Simulation summary

Cs2MgPbAsP [Pmm2] by DFT-r2SCAN -> atomic volume 34.0 A^3/atom